When the gas-phase dissociative ionization e⁻ + Me2C=CH2 → CH3C(CH)CH3 + H⁺ + 2 e⁻ (parent molecule: isobutene) is calculated with r2SCAN-D4//ωB97X-D3(BJ), the minimum energy thermochemically required for the reaction at 0 K is 18.16 eV.

When an O atom (bonded to 1 In, 1 Ga and 1 Zn; to 2 In and 1 Zn without the defect; 3.87 Å from the defect) at interstitial H (charge -1; as a hydroxyl; nearest metals Ga at 2.5 Å, Zn at 2.5 Å, Ga at 2.9 Å, Zn at 2.9 Å and Zn at 3.2 Å) in amorphous InGaZnO4 with a low mass density of 4.75 g cm⁻³ is calculated with DFT-r2SCAN (remark: such values missed their lab check; a learned potential made the glass; metals trap two of the electrons, and in HSE06 such forms are almost never as stable as charge +1; includes a lasting rearrangement of the glass), the oxygen-17 quadrupolar coupling C_Q is 5.18 MHz and the η_Q is 0.29.

When aqueous-phase acidic hydrolysis of the silicon–nitrogen bond by H3O⁺ in silicon nitride modeled as the Si(NH2)2(OH)-NHSiH3 cluster (no further explicit waters, etchant at 1 mol/L, associative path) is calculated with LC-ωPBE-D3(BJ)/SMD//B3LYP-D4 (remark: this method missed its lab check; probably overstates the barrier, as another protonated group would leave first; with so few waters the separated reactants lie too high, so the etchant seems too reactive; ωB97M-V's Si-N barriers are far below those from measured etch rates), the ΔG‡(25 °C, largest rise from reactants or any earlier minimum) is 122.2 kJ/mol and the log10 of the reaction rate per bond in 1/s from the Eyring equation at 25 °C with 1 M etchant is -8.6.

When the gas-phase fragmentation of the VI anion to I⁻ and neutral V is calculated with ωB97M-V//ωB97X-D3(BJ) (remark: not checked against measurements; a ground state's spin is unsure), the energy of dissociation at 0 K is 1.25 eV.

We ran DFT-r2SCAN on O_i in a supercell of amorphous Al2O3 between TiN(001) electrode slabs (2.5 Å into the electrode, measured from interface 1, 8.6×10¹³/cm²) (remark: one site in one model; the defect moves or rebonds away from this site; includes a wider rearrangement of the stack; not checked against measurements) and found that its formation energy with E_F at the electrode Fermi level, relative to O2 molecules is 0.70 eV.

We ran LDA on r2SCAN+rVV10 geometries on a freestanding Hf0.5Zr0.5O2 membrane with (101) faces and 8 cation layers, derived from the polar oIII polymorph (Pca2_1) (polar axis: c, ordering: alternate Hf/Zr planes, surface substitution: O → 2 F, count on each face: 2 per 37 Å² cell) (remark: not checked against measurements) and found that its bulk energy difference ΔE, parent phase minus monoclinic (P21/c) phase is 43.3 meV per cation.

When Mn_i migration in cubic titanium mononitride (TiN) (space group Fm-3m, cubic) is calculated with DFT-r2SCAN (remark: not checked against measurements), the barrier to long-range 3D migration is 0.74 eV and the E_sol of Mn at the highest saddle point (μ_Mn = E_bulk) is 8.00 eV.

We ran transition-state theory on r2SCAN+rVV10 (no better than guessing on published processes) on the initial uptake of bis(cyclopentadienyl)ruthenium after the inhibitor trimethoxy(propyl)silane (100 Pa; a layer with a one-molecule gap in each cell wherever it stays) on bare TiN(100) vs. a-SiO2, σ(OH) = 4.1 nm⁻² (precursor gas at 10 Pa) (remark: this method missed its lab check on sticking probabilities; first steps on ideal surfaces, not a film's selectivity; one patch of a glass that a learned potential made; the limits are for a further step that takes 1 s or no time; the slab has a lower form; this approach missed its lab check on selectivity; uptake on TiN(100) may be too high) and found that its lower-bound log₁₀ uptake-rate ratio, TiN(100)/SiO2, at 250 °C is 4.5, its lower-bound log₁₀ uptake-rate ratio, TiN(100)/SiO2, at 350 °C is 3.1, its upper bound of the log10 uptake-rate ratio of TiN(100) to SiO2 at 250 °C is 9.3 and its upper bound of the log10 uptake-rate ratio of TiN(100) to SiO2 at 350 °C is 7.2.

When the gas-phase reaction Al(acac)I2 → Al(CH3)I2 + CH3C(O)CHCO (acac: acetylacetonate) is calculated with transition-state theory on PBE0-D3(BJ) with Lindemann falloff (remark: the same calculation in ωB97M-V missed its lab check on main-group rates; the saddle lies below the separated products; a bond opens before this saddle, over an unknown barrier), the log₁₀ k_ub (s⁻¹), upper bound at T = 300 °C and p(N2) = 100 Pa is -11.7.

When the electron-induced dipolar dissociation of gaseous IrI2 into I⁻ and IrI⁺ is calculated with CCSD(T)//ωB97X-D3(BJ) (remark: not checked against measurements), the minimum energy thermochemically required for the reaction at 0 K is 8.31 eV.

We ran DFT-HSE06 on a C vacancy near the interface of SiO2 on 4H-SiC(11-20) (0.8 Å into the 4H-SiC from interface 2, at a site bonded to 1 O + 3 Si) (remark: one site in one model; not converged with the cell's size; a charge may be bound only by the small cell; an unsure charge correction; this method missed its lab check) and found that its effective Hubbard correlation energy U of the defect at charge -3 is 2.25 eV.

When dissociative ionization of gas-phase WOCl by electron impact to give WCl⁺ + O + 2e⁻ is calculated with ωB97M-V//ωB97X-D3(BJ) (remark: not checked against measurements), the minimum energy thermochemically required for the reaction at 0 K is 15.36 eV.

We ran DFT-r2SCAN on the polar Pca2₁ phase of Hf0.5Zr0.5O2 with 3.12 cat.% Zn and compensating vacancies on 1.56% of O sites ((111) layer strained biaxially by 0%, random alloy modelled by a single Zr16Hf15ZnO63 SQS, no domain walls, long axis as 1 and polarization direction as 3, fluorite taken as the nonpolar reference) (remark: not checked against measurements) and found that its effective piezoelectric coefficient d33,f of a clamped film along the film normal is -2.26 pm/V.

When atomic F adsorbed on InP(100)-(2×2), ending in P dimers with one H each (surface coverage 0.72 /nm²) is calculated with r2SCAN+rVV10 (remark: not checked against measurements; a bond of the surface opens), the electronic adsorption energy ΔE_ads, exothermic negative is -3.41 eV and the adsorption energy using one-half the total energy of free F2 as the zero is -2.55 eV.

We ran RPBE-D3//r2SCAN+rVV10 on SiHCl3/graphene (freestanding) (coverage 0.77 × 10¹⁴ cm⁻², molecular state) (remark: not checked against measurements) and found that its electronic adsorption energy ΔE_ads, exothermic negative is -0.35 eV.

We ran PBEsol ΔSCF on r2SCAN+rVV10 geometries on an N atom (in C2H6N; bonded to 2 C, and to 2 W of the surface) of reacted Ta(NMe2)5 (split into C8H24N4Ta (on W) and C2H6N (on W)) on bare W(110) surface (at a coverage of 0.88/nm²) (remark: not checked against measurements; other products may be lower) and found that its N 1s binding energy shift relative to the average over inequivalent N atoms bonded to 2 C and Ta in gas-phase Ta(NMe2)5, with the work function of the adsorbate-free surface added is 1.01 eV.

When the unimolecular decomposition of GaH2I(g) to GaHI(g) and H(g) is calculated with B2GP-PLYP-D3(BJ)//ωB97X-D3(BJ) (remark: not checked against measurements), the BDE at 0 K is 3.17 eV.

When bond scission in a free Mn(CO)3 molecule to form Mn(CO)2 and CO is calculated with PBE0-D3(BJ)//ωB97X-D3(BJ) (remark: not checked against measurements), the BDE at 0 K is 0.95 eV.

When wurtzite AlN with Lu on 16.7% of the cation sites ((0001) film at +1% biaxial strain, one quasi-random Al40Lu8N48 cell, single domain) is calculated with DFT-r2SCAN (remark: not checked against measurements), the piezoelectric coefficient e33 is 2.04 C/m², the piezoelectric coefficient e31 is -0.63 C/m², the piezoelectric coefficient e15 is -0.23 C/m² and the e31,f piezoelectric coefficient of a substrate-clamped film is -1.52 C/m².

We ran transition-state theory on rev-vdW-DF2//r2SCAN+rVV10 on the reaction O-H* + Mo(NtBu)2(NMe2)2 → O-Mo(NtBu)(NHtBu)(NMe2)2* (Mo(NtBu)2(NMe2)2 = bis(tert-butylimido)bis(dimethylamido)molybdenum) on amorphous Ta2O5 surface with an OH density of 4.7 nm⁻² (surface cell area 1.27 nm², p = 10 Pa) (remark: this method missed its lab check on sticking probabilities; a lower, reacted state exists; crowded by its periodic images; one patch of a glass that a learned potential made; the slab has a lower form; with estimated vibrations) and found that its log10 of the rate constant from the adsorbed state in s⁻¹ at 250 °C is 8.0.

We ran harmonic transition-state theory on r2SCAN+rVV10//rev-vdW-DF2 on the reaction Ta(NH)Cl2* → TaNCl2* + H* on N-terminated ε-TaN(10-11) (remark: the same calculation in rev-vdW-DF2 missed its lab check on barriers; the barrier may be far too high, as the path may not begin at the reactant's lowest pose) and found that its lg(k_fwd/s⁻¹) at 200 °C is 2.0, its lg(k_fwd/s⁻¹) at 300 °C is 4.0, its lg(k_fwd/s⁻¹) at 400 °C is 5.3 and its log10 of the reverse rate constant in s⁻¹ at 300 °C, per site at unit coverages is -3.2.

When the recoil ejection of F from the surface of Cl-terminated Si(111) (initially one Cl per surface Si) with 5.2 Cl atoms per nm² replaced by F (outward normal impulse on the fluorine atom, bound to 1 surface silicon atom and recessed 0.45 Å from the highest atom, recoil energy 6.719 eV, one trajectory in a 1.15 nm² cell at 0 K) is calculated with r2SCAN molecular dynamics, the force pulling the F atom back toward the surface at 6.86 fs is 4.20 eV/Å, the force pulling the F atom back toward the surface at 15.32 fs is 3.08 eV/Å, the force pulling the F atom back toward the surface at 24.36 fs is 2.26 eV/Å, the force pulling the F atom back toward the surface at 38.51 fs is 1.01 eV/Å and the force pulling the F atom back toward the surface at 56.6 fs is 0.40 eV/Å.

When the Ti interstitial (Ti_i) in 4H-silicon carbide (space group P63mc, hexagonal) (spin state with total moment 1 μB for defect charge +3 and 2 μB for defect charge +2) is calculated with DD-r2SCAN, the (+3/+2) triple donor level above the valence band is 0.79 eV and the (+3/+2) triple donor level below the conduction band is 2.71 eV.

When the reaction Ru(CH2CHCHCH2)(PhEt)* → Ru(cyclo[C(CHCH3)CHCHCHCHCH])(CH2CHCHCH2)* + H* on Ru(0001) precovered with 0.6 PhEt per nm² (1.59 nm² cell, PhEt: ethylbenzene) is calculated with harmonic transition-state theory on rev-vdW-DF2 (remark: this method missed its lab check on clean surfaces' barriers; may be too fast, as any rise to the separated fragments isn't counted), the lg(k_fwd/s⁻¹) at 200 °C is 10.8, the lg(k_fwd/s⁻¹) at 300 °C is 11.2, the lg(k_fwd/s⁻¹) at 400 °C is 11.5 and the log10(s_r) at 300 °C, with s_r the reactive sticking coefficient without blocking by the layer is 0.0.

We ran r2SCAN+rVV10 on the etch step (*N)2(*NH)SiF + HF(g) → (*N)2SiF2···*NH2 (HF adding across the Si-N back bond (to *NH); biaxially strained by +2%) on NH2/NH-terminated β-Si3N4(0001) (6.0 NH2/nm², 6.0 NH/nm²) (computational cell spanning 1.56 nm² in the surface plane) (remark: charges from the smooth valence density) and found that its atoms-in-molecules charge on the reacting silicon atom in the transition structure is 3.12 e, its atoms-in-molecules charge on the reacting nitrogen atom in the transition structure is -1.89 e, its atoms-in-molecules charge on the reacting fluorine atom in the transition structure is -0.83 e and its atoms-in-molecules charge on the reacting hydrogen atom in the transition structure is 0.57 e.

We ran scalar-relativistic LDA on the isolated neutral Zr–Ba diatomic system (lowest state found, impact parameter b = 0, vs. E_cm) (remark: not checked against measurements) and found that its internuclear separation at closest approach for E = 1000 eV is 0.707 Å and its internuclear separation at closest approach for E = 3000 eV is 0.506 Å.

We ran ωB97M-V//ωB97X-D3(BJ) on the gas-phase dissociative electron attachment e⁻ + CuCp(NCMe) → Cu(NCMe) + Cp⁻ (NCMe: acetonitrile) (remark: not checked against measurements) and found that its minimum energy thermochemically required for the reaction at 0 K is 1.63 eV.

When a silicon dangling bond with two O back-bonds and one Si back-bond near the SiO2/Si(111) interface (1.4 Å into the amorphous SiO2 from interface 1, total charge 0, reaction: Si• + NH3 → Si-NH2 + H) is calculated with HISS (remark: one path at one site in one model; the released atom ends up bonded, not free; an end point may not be fully relaxed; more than one step, with one saddle converged; the path dips below its end; not checked against measurements), the barrier height for the reverse reaction is 1.08 eV.

We ran DFT-r2SCAN on an O atom (bonded to 1 In, 1 Ga and 2 Zn; 3.96 Å from the defect) at interstitial H (charge -1; as H on metal; nearest metals Ga at 1.7 Å, In at 1.9 Å, Zn at 2.7 Å, In at 3.1 Å and Zn at 3.2 Å) in In-Ga-Zn oxide (amorphous, 1:1:2 metal atomic ratio) (remark: not checked against measurements; a learned potential made the glass; usually not the lowest form at this charge; without the cell's charged background, about 0.2 eV higher per unit of positive charge; with the core hole its sign may differ) and found that its initial-state oxygen 1s core-electron binding energy minus its mean value in the film without defects is -0.38 eV and its ΔE_B(O 1s, initial state) with respect to the same site in the defect-free cell is 0.33 eV.

When substitutional Sn on the Ca site (Sn_Ca) in fluorite calcium fluoride (using elemental reference phases for the atomic chemical potentials) is calculated with DFT-HSE06 (remark: not checked against measurements), the defect formation energy at the valence band maximum (q = -4) is 40.22 eV.

When gaseous BH2I (10 Pa in 100 Pa of N2) is calculated with unimolecular rate theory on CCSD(T)//PBE0-D3(BJ) (remark: the same calculation in ωB97M-V missed its lab check on main-group rates), the log10 of an upper bound on the total one-step unimolecular decomposition rate in s⁻¹ at 100 °C is -38.0, the log10 of an upper bound on the total one-step unimolecular decomposition rate in s⁻¹ at 200 °C is -27.5, the log10 of an upper bound on the total one-step unimolecular decomposition rate in s⁻¹ at 300 °C is -20.7 and the log10 of an upper bound on the total one-step unimolecular decomposition rate in s⁻¹ at 400 °C is -16.0.

When MoO2Cl2 adsorbed on bare bixbyite In2O3(111) (coverage 0.56 per nm², intact) is calculated with rev-vdW-DF2//r2SCAN+rVV10 (remark: not checked against measurements; at best metastable, as a reacted form is lower in r2SCAN+rVV10), the electronic adsorption energy ΔE_ads, exothermic negative is -1.52 eV.